Simulation summary

orthorhombic Nb6Si5 (niobium silicide) (Ibam) by r²SCAN -> bulk modulus 197 GPa
rhombohedral CaZrO3 (calcium zirconium oxide) (R3c) by r²SCAN -> bulk modulus 156 GPa; vs observed: CaZrO3 (GdFeO3-type perovskite, Pnma): bulk modulus 154 GPa (isothermal, from high-pressure compression)